Computed values

crystal & space group & theory & lowest optical phonon frequency at Γ (imaginary shown as negative) [cm^-1] \\
\hline
Ag1 Ga1 Hg2 S2 Se2 & Cm, No. 8 & PET-MAD-S 1.6 (machine-learned potential) & 16.40 \\